Computed values

Calculations on Ba3Sc4O9 in R3 (using the Ba3Y4O9 cell parameters) with GAM yield a calculated bandgap energy of 3.53 eV.
Calculations on ordered Ge0.5Si0.5C in P-4m2 (at p = 4 GPa) with HSE06 yield a calculated bandgap energy of 2.31 eV.
Calculations on Pb3SeTe2 in Immm (on the lattice of Ba3SeTe2) with DD-PBE0+SOC yield a calculated bandgap energy of 0.33 eV.
Calculations on Fr2NaInF6 in Fm-3m with LDA yield a calculated bandgap energy of 4.95 eV.
Calculations on CrCo3 in Pm-3m with HSE06 yield a calculated bandgap energy of 0.00 eV.
With PBEsol, we obtain for ZrNiCuAl in F-43m ((001) plane strained biaxially by -0.75%) a calculated bandgap energy of 0.00 eV.
Calculations on Pt6InGe in P4/mmm with MVS yield a calculated bandgap energy of 0.00 eV.
With r²SCAN+SOC, we obtain for Na2ScF5 in Immm (at p = 6 GPa) a calculated bandgap energy of 7.04 eV.
Calculations on LiZrSe2 in P-3m1 with HISS yield a calculated bandgap energy of 0.00 eV.
Calculations on Ba2SrTe3 in P-3m1 with HSE06 yield a calculated bandgap energy of 2.34 eV.
Calculations on TaZr2S6 in P-3m1 with HSE06+D3(BJ) yield a calculated bandgap energy of 0.00 eV.
Calculations on AgPS in Pnma (at p = 4.5 GPa) with r2SCAN yield a calculated bandgap energy of 0.31 eV.